compound, case, theory, remark, result
hybrid organosilica glass (SiCOH) with CH2 substituted for one in four bridging oxygens (simulation cell Si32C16O48H32), "one CH4 molecule, at one cell's bottleneck, centred 1.63 Å from the nearest atom of the undisturbed glass, closest contact H to H 1.97 Å", transition-state theory on r²SCAN+rVV10, "not checked against measurements; the glass is a bond-switching model; one of the path's saddles is unconfirmed, so the barrier may be too low; uncertain by an order of magnitude or more; a real film may be far more permeable", "log10(P in mol/m/s/Pa) for the given cell, dilute-gas regime, 25 °C -22.0; log10(P in mol/m/s/Pa) for the given cell, dilute-gas regime, 200 °C -19.3; log10(P in mol/m/s/Pa) for the given cell, dilute-gas regime, 400 °C -17.9"
Pt migration along the Σ5 (310)[001] symmetric tilt grain boundary in fcc Cu, -, DFT-PBEsol, the same calculation in r2SCAN missed its lab check, "activation energy Q for diffusion parallel to [001], incl. any defect formation 1.41 eV; activation energy Q for diffusion parallel to [1-30], incl. any defect formation 1.55 eV; activation energy difference relative to bulk diffusion, along the easiest direction -1.01 eV; activation energy of the triple product sδD_gb minus that of bulk diffusion (easiest direction) -1.39 eV"
hydroxylated (0001) surface of wurtzite ZnO with 5.6 bridging OH groups per nm², "O atom (in C2H6GaO; bonded to H and Ga, and to Zn of the surface) of the adsorbed product of the step O-GaEt2* + H2O → O-GaEt(OH)* + C2H6 (earlier: GaEt3 binds at O-H and loses Et as C2H6), coverage 0.92 per nm²", HSE06 ΔSCF on r²SCAN+rVV10 geometries, not checked against measurements; the slab has an unscreened polarization field; the product may have lower forms, O 1s BE shift from O with 2 bonded H neighbors in H2O vapor -4.96 eV
interstitial N2 in a-InGaZnO4, "at a site beside a void where it rests at charge 0 as an N2 molecule, with N bonded to no metal, and N bonded to Zn at 2.38 Å, Fermi level at the conduction band minimum, against N2 gas", HISS, a learned potential made the glass; not checked against measurements; without dispersion; one site in one model, formation energy in charge state 0 1.40 eV
gas-phase dissociation AlMe3(py)⁺ → AlMe2(py)⁺ + CH3, py: pyridine, ωB97M-V//ωB97X-D3(BJ), not checked against measurements, E_diss at 0 K 0.47 eV
Σ3(22-1)/(001)[1-10] asymmetric tilt boundary of body-centered cubic molybdenum, -, DFT-r2SCAN, -, r_max of interstitial sites (site centre to nearest nucleus) 2.11 angstrom
single F-for-O substitution in an amorphous oxide with cation composition In:Ga:Zn = 5:1:3, "at an O site originally bonded to Zn at 2.10 Å, In at 2.10 Å, In at 2.12 Å, In at 2.33 Å", DFT-HSE06, a learned potential made the glass; not checked against measurements; one site in one model, "energy of the oxygen vacancy filling reaction with half a molecule of F2 (defect charge 0 unfilled and +1 filled, Fermi level at the conduction band minimum, negative if favoured) -4.33 eV; energy of the oxygen vacancy filling reaction with half a molecule of F2 (defect charge +2 unfilled and +1 filled, Fermi level at the conduction band minimum, negative if favoured) -3.89 eV"
"ZrO2:Ge (Pca2₁, Ge on 6.25% of cation sites)", "(001) film at +1% biaxial strain, one quasi-random Zr30Ge2O64 cell, uniform polarization reversal through the tetragonal structure", r²SCAN+rVV10, this method missed its lab check; the tetragonal structure is distorted; real films switch at far lower fields, "intrinsic coercive field from the maximum slope of the switching path, forward 7.2 MV/cm; intrinsic coercive field from the maximum slope of the switching path, backward 6.5 MV/cm"
gas-phase reaction Ru(allyl)2(cod) + NH3 → Ru(allyl)(NH2)(cod) + propene, "cod: 1,5-cyclooctadiene", transition-state theory on ωB97M(2)//PBE0-D3(BJ), not checked against measurements; the barrier from the reactants' complex may be much higher, log10 of the reaction frequency per molecule (s⁻¹) in 100 Pa of co-reactant at 200 °C -15.9; log10 of the reaction frequency per molecule (s⁻¹) in 100 Pa of co-reactant at 300 °C -12.6; log10 of the reaction frequency per molecule (s⁻¹) in 100 Pa of co-reactant at 400 °C -10.2
gas-phase dissociative electron attachment e⁻ + Si(iPr)Cl3 → Si(iPr)Cl2⁻ + Cl, -, CCSD(T)//ωB97X-D3(BJ), not checked against measurements, "E_th (thermochemical, 0 K) 2.53 eV"
Ru(0001) with 1 ML of H in fcc sites, "C atom (in C6H19N2Si, which has no bond to the surface; bonded to 3 H and Si; C-Si 1.84 Å) of reacted SiMe2(NMe2)2 (turned into C6H19N2Si (with H from the slab, with no bond to the surface)), coverage 0.99 per nm²", r²SCAN on r²SCAN+rVV10 geometries, other products may be lower, initial-state Bader charge of C (no core hole) -0.78 e
gas-phase dissociative electron attachment e⁻ + GaMe2(SiCl3) → GaMe(SiCl3) + CH3⁻, -, PBE0-D3(BJ)//ωB97X-D3(BJ), not checked against measurements, "E_th (thermochemical, 0 K) 3.14 eV"